{"formula": "amorphous indium gallium zinc oxide with an atomic ratio of In:Ga:Zn = 3:1:1", "case": "O atom (neighbours In at 2.09 Å (which has 5 O), In at 2.17 Å (5 O), In at 2.19 Å (5 O); 2.44 Å from the defect) at an O vacancy (charge +2; the missing O was bonded to 4 In; nearest metals In at 2.3 Å, In at 2.4 Å, In at 2.5 Å, In at 2.6 Å and In at 3.6 Å)", "xc": "LAK ΔSCF on r2SCAN geometries", "remark": "not checked against measurements; a learned potential made the glass; without the cell's charged background, about 0.2 eV higher per unit of positive charge", "core-level O 1s binding-energy shift (relative to its element's mean in the defect-free film) [eV]": 0.26}